Sr2RhO4 in #139; RPBE; magnetization M 0.13 μ_B/atom